Q: What does LDA give for a sheet of Ti2N2ClBr (Pmm2) (2 layers) (remark: doubtful)?
A: The IP is 6.03 eV.